Calculations on SrCaPd4Al2 [#25] (1/1 superlattice) with DFT-r2SCAN yield an E_f of -0.8 eV/atom.

With DFT-PBEsol, we obtain for Zn2InGaP2O2 [#6] (2/2 superlattice) an E_f of -0.7 eV/atom.

With r2SCAN+SOC, we obtain for Hf2TaNbSi2 [#28] (1/1 superlattice) (remark: doubtful: it includes the strain energy of another functional's geometry) an E_f of -0.7 eV/atom.

Calculations on VCrN [P31m] (1 + 1 superlattice) with PET-OMat-S (machine-learned potential) yield an E_f of -0.7 eV/atom.

With DFT-PBEsol, we obtain for CaCdP [#12] an E_f of -0.7 eV/atom.

With DFT-PBEsol, we obtain for NbAs2 [#12] an E_f of -0.6 eV/atom.

Calculations on CrIr3 [#221] with DFT (LDA) yield an E_f of -0.2 eV/atom.

Calculations on Zn4Ga2MgAl [#12] (2/2 superlattice) with DFT-PBEsol yield an E_f of 0.0 eV/atom.

With SevenNet-l3i5 (machine-learned potential), we obtain for BaSiGe [#10] (1/1 superlattice) an E_f of -0.4 eV/atom.

Calculations on L1₁-ordered PtCu with mBEEF (remark: doubtful: it includes the strain energy of another functional's geometry) yield an E_f of -0.2 eV/atom.

Calculations on Na2GeO3 [Cmc21] with DFT (LDA) yield an E_f of -2.0 eV/atom.

With DFT-PBEsol, we obtain for α-NbPd3 an E_f of -0.5 eV/atom.